1. HfIrAl₂ (Cmcm), Ru(Ir), on 1 of 8 sublattice sites: PBEsol D(E) averaged from about 0.4 eV below to about 0.4 eV above EF 0.514 states/eV per atom
2. Pt6In8Si (R-3): HSE06 D(E) averaged from about 0.4 eV below to about 0.4 eV above EF 0.199 states/eV per atom
3. Heusler MnFe₂Si, Co(Si), on 1 of 8 sublattice sites: PBEsol D(E) averaged from about 0.4 eV below to about 0.4 eV above EF 1.000 states/eV per atom, degree of spin polarisation around EF 56.23 %, M_tot per cell 27.22 μB, largest on-site spin moment 2.260 μB
4. MnIn (P4/mmm): HSE06 D(E) averaged from about 0.4 eV below to about 0.4 eV above EF 0.329 states/eV per atom, degree of spin polarisation around EF -10.62 %, largest on-site spin moment 4.485 μB
5. hexagonal Sb2Te (P-3m1): MS-PBEl D(E) averaged from about 0.4 eV below to about 0.4 eV above EF 0.171 states/eV per atom
6. MnZnFe₄O₈ (F4̄3m), Ni(Fe), on 1 of 8 sublattice sites: r2SCAN (remark: doubtful: the average over energy may be far from the value at the Fermi level itself, and can even change the other way) D(E) averaged from about 0.4 eV below to about 0.4 eV above EF 0.266 states/eV per atom, degree of spin polarisation around EF 71.22 %
7. ScPdSi (P31m), Y(Sc), on 1 of 9 sublattice sites: LDA D(E) averaged from about 0.4 eV below to about 0.4 eV above EF 0.548 states/eV per atom
8. ordered Sn₀.₃₇₅Ge₀.₆₂₅ (Pmm2), Va(Sn)[0] (site 2 of 3), supercell size: 32 atoms: rVV10 D(E) averaged from about 0.4 eV below to about 0.4 eV above EF 0.235 states/eV per atom
9. AuAg7 (Fm-3m): mBEEF D(E) averaged from about 0.4 eV below to about 0.4 eV above EF 0.261 states/eV per atom
10. Zr₅Pb₃As (P6₃/mcm): PBEsol D(E) averaged from about 0.4 eV below to about 0.4 eV above EF 0.508 states/eV per atom
11. Sc₃Hf₉Al₂₂Ga₂ (P1), dopants close together: PBEsol D(E) averaged from about 0.4 eV below to about 0.4 eV above EF 0.367 states/eV per atom
12. SnMoS₂Se₂ (P1), Cl(S) (site 1 of 4), on 1 of 12 sublattice sites: rVV10 D(E) averaged from about 0.4 eV below to about 0.4 eV above EF 0.412 states/eV per atom
13. Ag2Al (P2/m), Mg substituting for Ag (next to 10 Ag and 2 Al), 1 in 16: PBEsol D(E) averaged from about 0.4 eV below to about 0.4 eV above EF 0.260 states/eV per atom
14. gersdorffite-P213 (nickel arsenide sulfide), S(Ni)[0], supercell size: 24 atoms: HSE06 D(E) averaged from about 0.4 eV below to about 0.4 eV above EF 0.356 states/eV per atom
15. HfTi3Cr2Ir2 (I4mm): HSE12s D(E) averaged from about 0.4 eV below to about 0.4 eV above EF 0.537 states/eV per atom
16. BaRuV2O8 (P-3m1), Sn substituting for V, 1 in 6: vdW-DF-cx D(E) averaged from about 0.4 eV below to about 0.4 eV above EF 0.282 states/eV per atom, degree of spin polarisation around EF -75.69 %, M_tot per cell 6.987 μB, largest on-site spin moment 1.455 μB